At the the learned potential PET-MAD (on structures that it relaxed and DFT didn't) level, Na₂CO₃ (space group C2/m) (ion: Na, by: vacancy) shows an activation energy for Na vacancy hopping (machine-learned force field) of 0.51 eV and a 3D percolation barrier for sodium vacancy hopping, computed with a machine-learning force field (MLFF) of 0.62 eV.
At the the learned potential PET-MAD (on structures that it relaxed and DFT didn't) level, Na₂SnF₆ (space group P4₂/mnm) (ion: Na, by: vacancy) shows an activation energy for Na vacancy hopping (machine-learned force field) of 0.52 eV and a 3D percolation barrier for sodium vacancy hopping, computed with a machine-learning force field (MLFF) of 0.56 eV.